ωB97M-V//PBE0-D3(BJ) predicts that the gas-phase reaction PtMe2(cod) → PtMe(cod) + Me (cod: 1,5-cyclooctadiene) (remark: not checked against measurements) has a ΔH_diss(298 K) of the bond of 298.7 kJ/mol, a G(products) − G(reactants) at 298 K and 1 bar of 246 kJ/mol, a G(products) − G(reactants) at 500 K and 1 bar of 209 kJ/mol and a G(products) − G(reactants) at 700 K and 1 bar of 174 kJ/mol.

PBE0-D3(BJ) predicts that the gas-phase reaction Zr(OMe)4(OH2) → Zr(OMe)4 + H2O (remark: not checked against measurements) has a ΔH_diss(298 K) of the bond of 36.3 kJ/mol and a ΔS(298 K, 1 bar) for the reaction of 130 J/(mol K).

r2SCAN-D4//PBE0-D3(BJ) gives the gas-phase reaction BiI2 → BiI + I (remark: not checked against measurements; spin-orbit coupling is treated only roughly) a ΔH_diss(298 K) of the bond of 160.0 kJ/mol.

ωB97M(2)//PBE0-D3(BJ) predicts that the gas-phase reaction TiCl3(hfac) → TiCl3 + hfac (hfac: hexafluoroacetylacetonato) (remark: not checked against measurements) has a ΔH_diss(298 K) of the bond of 371.3 kJ/mol.

CCSD(T)//PBE0-D3(BJ) predicts that the gas-phase reaction AuCl(PEt3) → AuCl + PEt3 has a ΔH_diss(298 K) of the bond of 305.2 kJ/mol.

ωB97M(2)//PBE0-D3(BJ) gives the gas-phase reaction Sr(guan)2 → Sr(guan) + guan (guan: N,N'-diisopropyl-2-dimethylamidoguanidinato) (remark: not checked against measurements) a ΔH_diss(298 K) of the bond of 390.7 kJ/mol.

r2SCAN-D4//PBE0-D3(BJ) predicts that the gas-phase reaction Ti(C5Me5)(NH2)3 → Ti(C5Me5)(NH2)2 + NH2 (remark: not checked against measurements) has a ΔH_diss(298 K) of the bond of 328.3 kJ/mol.

CCSD(T)//PBE0-D3(BJ) gives the gas-phase reaction AlCl2(NH2) → AlCl2 + NH2 (remark: not checked against measurements) a ΔH_diss(298 K) of the bond of 448.4 kJ/mol.

CCSD(T)//PBE0-D3(BJ) gives the gas-phase reaction SnF2Cl2 → SnF2Cl + Cl a ΔH_diss(298 K) of the bond of 349.6 kJ/mol.

CCSD(T)//PBE0-D3(BJ) predicts that the gas-phase reaction GeCl3(NSi2H6) → GeCl3 + NSi2H6 (NSi2H6: disilylamido) (remark: not checked against measurements) has a ΔH_diss(298 K) of the bond of 391.0 kJ/mol.

PBE0-D3(BJ) predicts that the gas-phase reaction La(tBu)3 → La(tBu)2 + tBu (remark: not checked against measurements) has a ΔH_diss(298 K) of the bond of 220.1 kJ/mol and a ΔS(298 K, 1 bar) for the reaction of 192 J/(mol K).

r2SCAN-D4//PBE0-D3(BJ) predicts that the gas-phase reaction Zr(vinyl)4 → Zr(vinyl)3 + vinyl (remark: not checked against measurements) has a ΔH_diss(298 K) of the bond of 288.7 kJ/mol.